First-principles data

crystal	symmetry	method	remark	result
Sr2PdZn2	No. 12	DFT (r2SCAN)	-	elastic stiffness C46 1.9 GPa
4M-YSeF	-	DFT (r2SCAN)	-	elastic stiffness C11 116 GPa; elastic stiffness C12 36.9 GPa; elastic stiffness C13 70.2 GPa; elastic stiffness C22 137 GPa; elastic stiffness C23 46.1 GPa; elastic stiffness C33 106 GPa
La3Rh3Zn	No. 63	DFT (r2SCAN)	-	elastic stiffness C11 119 GPa; elastic stiffness C12 79.7 GPa; elastic stiffness C13 76.4 GPa; elastic stiffness C22 88.3 GPa; elastic stiffness C23 79.4 GPa; elastic stiffness C33 105 GPa
yavapaiite-type BaGe(PO4)2	C2/m	DFT (r2SCAN)	-	elastic stiffness C11 125 GPa; elastic stiffness C12 68.3 GPa; elastic stiffness C13 26.2 GPa; elastic stiffness C22 270 GPa; elastic stiffness C23 55.5 GPa; elastic stiffness C33 141 GPa
C4H12BN	No. 2	r2SCAN+rVV10	-	elastic stiffness C44 8.7 GPa; elastic stiffness C55 8.1 GPa; elastic stiffness C66 4.0 GPa; elastic stiffness C14 0.3 GPa; elastic stiffness C15 -2.7 GPa; elastic stiffness C16 -1.4 GPa
Ba4Sn3O10	No. 64	DFT (r2SCAN)	-	elastic stiffness C11 154 GPa; elastic stiffness C12 68.7 GPa; elastic stiffness C13 53.5 GPa; elastic stiffness C22 174 GPa; elastic stiffness C23 68.6 GPa; elastic stiffness C33 114 GPa
Sc2GaS	Cmcm	DFT (r2SCAN)	-	elastic stiffness C11 139 GPa; elastic stiffness C12 47.2 GPa; elastic stiffness C13 77.9 GPa; elastic stiffness C22 233 GPa; elastic stiffness C23 36.7 GPa; elastic stiffness C33 154 GPa
Mg3Sn4	R-3m	DFT (r2SCAN)	elastically unstable	elastic stiffness C11 48.5 GPa; elastic stiffness C12 49.6 GPa; elastic stiffness C13 38.9 GPa; elastic stiffness C33 56.4 GPa; elastic stiffness C44 3.1 GPa; elastic stiffness C14 -5.7 GPa